Calculated properties

Crystal, Space group, Method, Shear modulus [GPa], Young's modulus [GPa]
Zn9B2N8, "P213, cubic", DFT-r2SCAN, 40, 107